Simulation summary

According to HISS, O added to a threefold-coordinated C atom (bonded to three Si) near the interface of SiO₂ with the polar surfaces of 4H-SiC (0.9 Å into the 4H-SiC from interface 2, the C face, (000-1), of 4H-SiC against SiO2) (remark: one site in one model; the site was built around H, so may be tight; a lower structure may be missing; not checked against measurements) has a binding energy of O relative to a free O atom (positive if bound), charge state +1 before and after binding of 4.30 eV, a binding energy of O relative to a free O atom (positive if bound), charge state 0 before and after binding of 3.55 eV, an energy gained on binding a free O atom with the Fermi level at the top of the 4H-SiC valence band of 4.20 eV and an E_b vs. free O atom (E_F = E_v + E_g/2 in 4H-SiC, > 0 if bound) of 3.55 eV.